Calculated properties

| Crystal | Symmetry | Case | Theory | Remark | Result |
|---|---|---|---|---|---|
| tetragonal CdAl₂Te₄ | P-42m, tetragonal | neutral aluminum vacancy (V_Al), supercell size: 28 atoms, reference: pure elements | r2SCAN+D3(BJ)-ATM | - | defect formation energy 2.99 eV |
| cubic LiMoOsAl(110) surface | F-43m, cubic | 6.4 Å thick film | HSE06 | - | DOS near E_F (about ±0.2 eV) 0.569 states/eV per atom |
| InTe | Fm-3m | Ir substituting for In, 1 in 16 | PBEsol | doubtful | substitution energy E_sub 0.66 eV |
| Na2BiSbTe4 | P2/m | neutral Te vacancy (next to 2 Bi, 3 Na and 1 Sb), 32-atom cell, from the pure elements | optB86b-vdW | doubtful: it includes the strain energy of another functional's geometry | defect formation energy 1.96 eV |
| trigonal Mg₂SeI₂ | P-3m1, trigonal | 2D slab, 2L | rVV10 | - | VBM depth below vacuum 6.22 eV |
| orthorhombic RhCu₆Ag₂ | Imm2, orthorhombic | - | MACE-MPA-0 (machine-learned potential) | - | shear modulus (VRH average) 43.40 GPa; Hill Young's modulus E_H 116.8 GPa; ω_max(Γ) of the simulation cell 202.3 cm^-1; mixing enthalpy with respect to I4/mmm RhCu₈ and I4/mmm RhAg₈ 63.03 meV per atom; Poisson's ratio (Hill) 0.346; polycrystalline longitudinal sound velocity 4.413 km/s |
| Y4CS3 | I4/mmm | - | PET-OMat-S (machine-learned potential) | - | shear modulus (VRH average) 59.96 GPa; Hill Young's modulus E_H 148.3 GPa; single-crystal elastic constant C11 228.8 GPa; single-crystal elastic constant C12 28.31 GPa; single-crystal elastic constant C13 32.45 GPa; single-crystal elastic constant C33 202.5 GPa |
| Cr3Si-type Ta₃Pt | - | - | HSE06 | doubtful: it includes the strain energy of another functional's geometry | heat of formation -0.51 eV per atom |
| monoclinic Nb₅V(010) surface | C2/m, monoclinic | 6.8 Å thick film | HSE06 | doubtful | DOS near E_F (about ±0.2 eV) 0.949 states/eV per atom |
| cubic VMn₂Ga(110) surface | Fm-3m, cubic | 8.1 Å thick film | r²SCAN | doubtful | work function φ 4.45 eV |
| Pt3Pd3Zn | P63/m | neutral Pt-on-Zn antisite, 28-atom cell | HISS | - | DOS near E_F (about ±0.4 eV) 0.823 states/eV per atom |
| tetragonal MgSc₂Pd₃ | P4/mmm, tetragonal | - | r2SCAN+rVV10 | - | heat of formation -0.86 eV per atom |